Simulation summary

With transition-state theory on optB88-vdW//r2SCAN+rVV10, we obtain for HfCl4 adsorbed on a full inhibitor layer of butanethiol (bound by BuSH + NH2* → C4H9S* + NH3; 3.8 per nm²) on monoclinic HfO2(001) after amination to coverages of 3.8 nm⁻² bridging NH2 and 3.8 nm⁻² bridging OH (1.06 nm² cell) (remark: not checked against measurements; the slab has a lower form; with estimated vibrations) a log10(k_des/s⁻¹) for molecular desorption at 150 °C of 12.3.